{"compound": "Al(Me-amd) adsorbed on Al/Ru-terminated RuAl(110)", "system": "Me-amd: N,N'-dimethylacetamidinate", "method": "RPBE//rev-vdW-DF2", "remark": "the same calculation in rev-vdW-DF2 missed its lab check", "formation energy (against Al(s), CH4(g), NH3(g) and H2(g)) [eV]": 3.25}
{"compound": "gallium nitride", "system": "F-Be pair (F_i–Be_Ga), charge -1, spin 1/2, about Cs symmetry, nucleus: Ga with 4 N at 1.96 to 1.97 Å, 2.46 Å from the atom with the most spin", "method": "HSE", "remark": "the isotropic part lacks core polarization", "principal ⁶⁹Ga hyperfine value (smallest in size) [MHz]": -75.5, "principal ⁶⁹Ga hyperfine value (middle in size) [MHz]": -83.7, "principal ⁶⁹Ga hyperfine value (largest in size) [MHz]": -84.7}
{"compound": "Ta(NMe2)5 adsorbed on chlorinated monoclinic HfO2(-111), with 2.3 terminal Cl and 6.9 bridging Cl per nm²", "system": "intact molecule, surface coverage 0.76 nm^-2", "method": "HSE06-D3//r2SCAN+rVV10", "remark": "not checked against measurements", "adsorption energy (negative if bound) [eV]": -0.92}
{"compound": "zinc oxide", "system": "Si-N pair (Si_Zn–N_O), charge +1, Cs symmetry, local vibrational mode: the 9th highest of 10, mostly of atoms other than the defect's Si and N, in a phonon gap", "method": "r²SCAN", "remark": "its lab check passed, but had no case like this", "harmonic wavenumber [cm-1]": 318}
{"compound": "monoclinic zirconia", "system": "substitutional N impurity at the O site, 3-fold Zr-coordinated O site, mean distance 2.09 Å, total magnetic moment 0 μB for q = +3 and 1 μB for q = +2, metastable configuration for q = +3", "method": "HSE", "remark": "one charge is never the lowest (negative U); a lower electronic state was found", "mass-weighted displacement ΔQ between the charge states (+3/+2) [amu^½ Å]": 2.46, "largest displacement of an atom between the charge states (+3/+2) [Å]": 0.25}
{"compound": "4H-silicon carbide", "system": "vacancy-S pair (V_Si–S_C), 4H, charge state -1, S = 1/2, hexagonal C and quasi-cubic Si sites, approximately C1 symmetry", "method": "HSE", "net spin on all the C atoms [electrons]": 0.92, "net spin on all the S atoms [electrons]": 0.02, "net spin on all the Si atoms [electrons]": 0.06}
{"compound": "added fluorine atom in amorphous Ru70Ta30", "system": "one simulation cell, top saddle of the lowest-energy percolating diffusion path, with Ta at 2.04 Å, Ta at 2.06 Å and Ru at 2.24 Å, ZPE neglected", "method": "RPBE on rescaled r2SCAN geometries", "remark": "not checked against measurements; the glass itself settled at a site, which makes this unsure; a most stable site has a host atom moved to another place, and a lower one may have been missed; for H in metallic glasses such barriers are mostly above the measured ones; a learned potential made the glass", "activation energy of diffusion [eV]": 1.91}
{"compound": "gas-phase ligand exchange Rh(EtCp)(cod) + AlH3 → RhH(cod) + AlH2(EtCp)", "system": "cod: 1,5-cyclooctadiene", "method": "transition-state theory with Eckart tunneling on PBE0-D3(BJ)//ωB97X-D3(BJ)", "remark": "not checked against measurements; in ωB97M-V at 300 °C it's limited by the products' separation, so only an upper bound; one step's saddle wasn't found in DFT", "log10 of the rate constant in cm³ molecule⁻¹ s⁻¹ (100 °C, high-pressure limit)": -23.0, "log10 of the rate constant in cm³ molecule⁻¹ s⁻¹ (200 °C, high-pressure limit)": -19.4, "log10 of the rate constant in cm³ molecule⁻¹ s⁻¹ (300 °C, high-pressure limit)": -17.1, "log10 of the rate constant in cm³ molecule⁻¹ s⁻¹ (400 °C, high-pressure limit)": -15.5}
{"compound": "AuAl2", "space_group": "Fm-3m", "system": "free-standing 1.7 nm thick (110) film, 8 atomic layers, 300 K, current along [001]", "method": "PBEsol on rescaled r2SCAN geometries", "remark": "not checked against measurements", "ballistic conductance per width [G₀/nm]": 14.2, "ballistic conductance per cross-sectional area [×10¹⁵ S/m²]": 0.647, "ratio to the bulk's ballistic conductance per area": 0.872, "ratio to the bulk's conductivity (at the same constant relaxation time)": 0.631}
{"compound": "bare Rh(111)", "system": "W atom (in Cl2OW; bonded to O and 2 Cl, and to 2 Rh of the surface) of reacted WOCl4 (split into Cl2OW (on Rh) and 2 × Cl (on Rh)), coverage 1.01 per nm²", "method": "r2SCAN+rVV10", "remark": "other products may be lower", "bond length W-O [Å]": 1.74, "shortest bond length W-Cl [Å]": 2.27, "longest bond length W-Cl [Å]": 2.35, "shortest bond length W-Rh (to the surface) [Å]": 2.33, "longest bond length W-Rh (to the surface) [Å]": 2.59, "height above the adsorbate-free surface's top heavy atom [Å]": 2.1}
{"compound": "amorphous In-Ga-Zn oxide (In:Ga:Zn = 5:1:6)", "system": "O atom (bonded to 1 In, 1 Ga and 1 Zn; 3.32 Å from the defect) at interstitial H (charge -1; as H on metal; nearest metals Zn at 1.6 Å, In at 2.6 Å, Zn at 2.7 Å, Ga at 3.1 Å and Zn at 3.1 Å)", "method": "r²SCAN", "remark": "not checked against measurements; a learned potential made the glass; usually not the lowest form at this charge; includes a lasting rearrangement of the glass; without the cell's charged background, about 0.2 eV higher per unit of positive charge; with the core hole its sign may differ", "initial-state O 1s binding-energy shift (relative to its element's mean in the defect-free film) [eV]": -0.07, "initial-state O 1s binding-energy shift (relative to the same atom without the defect) [eV]": 0.21}
{"compound": "CrF3(01-12) at its fivefold site", "system": "reaction Cr* + 3 F* + 2 Al(CH3)3(g) → Cr vacancy + CrF(CH3)2(g) + 2 AlF(CH3)2(g) at a top Cr atom (originally bonded to 5 F), surface unit cell of 1.27 nm²", "method": "HSE06-D3(BJ)//r2SCAN+rVV10", "remark": "r2SCAN+rVV10 missed its lab check on which materials etch; includes a rearrangement of the surface", "overall reaction energy per atom removed [eV]": 4.81}
{"compound": "dissociation of adsorbed SiCl4 into SiCl3* and Cl* on Si-terminated TiSi2(111) (C54 structure) bearing 10.3 Cl atoms per nm²", "system": "1.36 nm² surface supercell", "method": "RPBE//rev-vdW-DF2", "remark": "the surface itself rearranges; the layer rearranges into a lower form than its reference; an adsorbed state may be short-lived; the layer has a lower arrangement that the search missed; the barrier may be too high, as the path starts above the reactants' lowest state; counts from the reactant's rearranged layer; the top may be too high, as its layer is in a higher form than the reactant's; may include a further rebuilding of the surface; the barrier may be too low, as DFT didn't follow the whole path; the reactant is unbound in this method, so this means little", "activation barrier from the adsorbed reactant [eV]": 2.68}
{"compound": "SiO2 on Si(110)", "system": "Si atom (bonded to 4 Si at 2.34 to 2.37 Å; 3.8 Å from the defect's centre; 6.5 Å into the Si from the other interface) at a Si vacancy (charge 0; 8.6 Å into the Si from the interface) in a stack", "method": "PBEsol ΔSCF on HSE06 geometries", "remark": "atoms' shifts narrowly missed their lab check; one small model of the interface; the frozen core made Si's shifts 12% too large in test molecules", "core-level Si 2p binding-energy shift (relative to the same atom without the defect) [eV]": -0.10, "initial-state part of the Si 2p shift (relative to the same atom without the defect) [eV]": -0.05, "final-state (screening) part of the Si 2p shift (relative to the same atom without the defect) [eV]": -0.05}
{"compound": "amorphous oxide of Ga and Zn in the atomic ratio 5:1", "system": "Ga atom (bonded to 5 O at 1.82 to 2.25 Å), melt-quench model no. 8, without defects", "method": "LAK on r2SCAN geometries", "remark": "such values missed their lab check; a learned potential made the glass", "quadrupole coupling C_Q of ⁷¹Ga [MHz]": -25.2}
{"compound": "C2H2* dissociating into CHC* and H* on Ru/Si-terminated RuSi (CsCl type) (110) precovered with 9.3 SiCl per square nanometre", "system": "0.97 nm² surface supercell", "method": "harmonic transition-state theory on optB88-vdW//rev-vdW-DF2", "remark": "the same calculation in rev-vdW-DF2 missed its lab check on clean surfaces' barriers; the layer has a lower arrangement that the search missed; the surface itself rearranges; the layer rearranges into a lower form than its reference", "log10 of the reaction probability per collision from the gas (300 °C, if the layer doesn't block it)": -6.1}
{"compound": "gaseous GeCl3(OPh)", "system": "name: trichloro(phenoxy)germane", "method": "G0W0@ωB97X-D3(BJ)//ωB97X-D3(BJ)", "binding energy of occupied level 1 (counted from the highest, with levels of like energy grouped) [eV]": 9.1, "binding energy of occupied level 2 (counted from the highest, with levels of like energy grouped) [eV]": 9.5, "binding energy of occupied level 3 (counted from the highest, with levels of like energy grouped) [eV]": 11.5, "binding energy of occupied level 4 (counted from the highest, with levels of like energy grouped) [eV]": 12.2, "binding energy of occupied level 5 (counted from the highest, with levels of like energy grouped) [eV]": 12.5, "binding energy of occupied level 6 (counted from the highest, with levels of like energy grouped) [eV]": 12.7}
{"compound": "Cl loss from SiH3Cl* to give SiH3* and Cl* on the Si-terminated (112) facet of tetragonal-phase WSi2 already carrying 16.9 F adatoms per nm²", "system": "1.24 nm² surface supercell", "method": "rev-vdW-DF2", "remark": "this method missed its lab check on clean surfaces' barriers; the surface itself rearranges; the layer has a lower arrangement that the search missed; the layer rearranges into a higher form than its reference, and a lower one may exist; may include a further rebuilding of the surface", "activation barrier from the adsorbed reactant [eV]": 4.15}
{"compound": "bixbyite In2O3", "space_group": "Ia-3", "system": "As on O's site, charge +3, As relaxed off the site, like an interstitial beside a vacancy, no free-carrier scattering, 1e20 defects/cm³", "method": "PBEsol (partly with r2SCAN force constants) + T-matrix and Boltzmann transport", "remark": "the same calculation in r2SCAN missed its lab check on dopants that give free carriers; the defect's scattering is probably a little low", "mean phonon-defect scattering rate from the force-constant change alone (0.5 THz) [ns⁻¹]": 0.42, "mean phonon-defect scattering rate from the force-constant change alone (1 THz) [ns⁻¹]": 11, "mean phonon-defect scattering rate from the force-constant change alone (1.5 THz) [ns⁻¹]": 150, "mean phonon-defect scattering rate from the force-constant change alone (2 THz) [ns⁻¹]": 150, "mean phonon-defect scattering rate from the force-constant change alone (3 THz) [ns⁻¹]": 160, "mean phonon-defect scattering rate from the force-constant change alone (4 THz) [ns⁻¹]": 150}
{"compound": "surface reaction cyclo[C(CH2)CCCHCH]* -> cyclo[C(CH)CCCHCH]* + H* on the (110) face of D0₂₃ ZrAl3, Al-terminated", "method": "RPBE//rev-vdW-DF2", "remark": "not checked against measurements", "reaction energy (each species adsorbed separately) [eV]": 0.34}
{"compound": "α-cristobalite SiO2(101) with 4.9 single silanols per nm²", "system": "band of the symmetric C-H stretch of CH2 bonded to two C (one mode per cell) at the reacting site after the step Ru(chd)(CO)3 → Ru(chd)(CO)2* + CO (chd = 1,3-cyclohexadiene), 1.6 nm² cell", "method": "rev-vdW-DF2", "remark": "not checked against measurements; the product may have lower forms", "infrared intensity (per cell, field normal to the surface) [km/mol]": 33}
{"compound": "C", "space_group": "Fd-3m", "system": "Ir on C's site, charge -1, no free-carrier scattering, 1e20 defects/cm³", "method": "r2SCAN + T-matrix and Boltzmann transport", "remark": "this method missed its lab check on dopants that give free carriers", "mean phonon-defect scattering rate from the mass change alone (4 THz) [ns⁻¹]": 31, "mean phonon-defect scattering rate from the mass change alone (6 THz) [ns⁻¹]": 1600, "mean phonon-defect scattering rate from the mass change alone (8 THz) [ns⁻¹]": 220, "mean phonon-defect scattering rate from the mass change alone (12 THz) [ns⁻¹]": 73, "mean phonon-defect scattering rate from the mass change alone (16 THz) [ns⁻¹]": 54, "mean phonon-defect scattering rate from the mass change alone (24 THz) [ns⁻¹]": 76}
{"compound": "reaction Ru(acac)2(CO)2* + O* → Ru(CH3C(O)CHC(CH2)O)(acac)(CO)2* + OH* on Ru(10-15)", "system": "acac: acetylacetonate", "method": "rev-vdW-DF2", "remark": "this method puts whole depositions too far uphill", "reaction energy (each species adsorbed separately) [eV]": -1.55}
{"compound": "theta-alumina", "system": "vacancy-N pair (V_Al–N_O), charge +1, spin 1/2, on the Al site with 4 O at a mean 1.77 Å and the O site with 3 Al at a mean 1.83 Å, about C1 symmetry, nucleus: Al with 6 O at 1.83 to 2.00 Å, 2.7 Å from the atom with the most spin", "method": "HSE", "remark": "the isotropic part lacks core polarization", "isotropic ²⁷Al hyperfine coupling a [MHz]": 35.6, "axial ²⁷Al hyperfine coupling b (A∥ = a + 2b) [MHz]": 3.83}
{"compound": "[Hf(C6H10NO4)(OH)(H2O)2] in water", "system": "distorted capped trigonal prismatic, singlet, ligand bound by 2 alcohol O, 1 amine N and 1 carboxyl O; ligand, in any protonation state: bicinate", "method": "ωB97M-V/SMD//B3LYP-D4 with no outer waters", "intrinsic atomic orbital charge on Hf [e]": 1.67, "intrinsic atomic orbital charge on the bicinate ligand [e]": -1.50, "mean intrinsic atomic orbital charge per water ligand [e]": 0.18, "intrinsic atomic orbital charge on the hydroxide ligand [e]": -0.53, "intrinsic atomic orbital charge on the most positive H [e]": 0.436}
{"compound": "gaseous Ta(NMe2)4", "system": "name: tetrakis(dimethylamido)tantalum", "method": "G0W0@ωB97X-D3(BJ)//ωB97X-D3(BJ)", "remark": "not checked against measurements", "binding energy of occupied level 1 (counted from the highest, with levels of like energy grouped) [eV]": 5.0, "binding energy of occupied level 2 (counted from the highest, with levels of like energy grouped) [eV]": 7.8, "binding energy of occupied level 3 (counted from the highest, with levels of like energy grouped) [eV]": 8.1, "binding energy of occupied level 4 (counted from the highest, with levels of like energy grouped) [eV]": 9.1, "binding energy of occupied level 5 (counted from the highest, with levels of like energy grouped) [eV]": 11.0, "binding energy of occupied level 6 (counted from the highest, with levels of like energy grouped) [eV]": 11.4}
{"compound": "amorphous oxide of In and Zn in the atomic ratio 2:1", "system": "In atom (bonded to 6 O; 3.86 Å from the defect) at an O vacancy (charge +2; the missing O was bonded to 4 In; nearest metals In at 2.1 Å, In at 2.3 Å, In at 2.5 Å, In at 2.6 Å and In at 3.3 Å)", "method": "HSE06 on r2SCAN geometries", "remark": "such values missed their lab check, which had only other elements; a learned potential made the glass; the sign means little, as η is near 1", "quadrupole coupling C_Q of ¹¹⁵In [MHz]": 204}
{"compound": "a-Ga2O3", "system": "reaction Ga-O + NH3 → Ga-NH2 + H-O of one molecule with one Ga-O bond, bond selected as typical, Ga–O distance 1.84 Å, first shell of 4 O for the attacked Ga and 3 Ga for the leaving O, Ga–O–Ga angles involving the bond 114°, 114°", "method": "r2SCAN+rVV10", "remark": "this method missed its lab check on reaction energies; a learned potential made the glass; other bonds change too; the search is unsure in glasses with a metal; the attacked bond doesn't fully break; includes a lasting rearrangement of the glass", "reaction energy (from the free gas and the empty glass, negative if favourable) [eV]": 1.01}
{"compound": "N on O's site with added H near the interface of amorphous SiO2 on amorphous InGaZnO4", "system": "3.0 Å into the amorphous InGaZnO4 from interface 1", "method": "TASK", "remark": "one site in one model; a metastable level in HSE06; the glass itself may hold the carrier; the passivant doesn't stay bonded at the defect; the same calculation in HSE06 missed its lab check", "transition level above valence band of amorphous InGaZnO4 (+1/0) [eV]": 0.71}
{"compound": "bulk crystalline ScF3", "space_group": "Pm-3m", "system": "etch reaction ScF3(s) + en(g) → ScF3(en)(g) (en = ethylenediamine)", "method": "RPBE//r2SCAN+rVV10", "remark": "only r2SCAN+rVV10 has a lab check's verdict", "overall reaction energy per atom removed [eV]": 0.89}
{"compound": "amorphous multicomponent oxide with In, Ga and Zn cations in a mole ratio of 10:1:1", "system": "O atom (bonded to 2 In and 1 Ga at 1.84 to 2.17 Å), melt-quench model no. 7, without defects", "method": "r2SCAN with semicore states", "remark": "such values missed their lab check; a learned potential made the glass", "quadrupole coupling C_Q of ¹⁷O [MHz]": 5.37}
{"compound": "amorphous oxide of In and Zn in the atomic ratio 5:1", "system": "In atom (bonded to 5 O at 2.07 to 2.15 Å) (the higher in coupling of 2 such), melt-quench model no. 4, without defects", "method": "r2SCAN with semicore states", "remark": "such values missed their lab check, which had only other elements; a learned potential made the glass", "quadrupole coupling C_Q of ¹¹⁵In [MHz]": 244}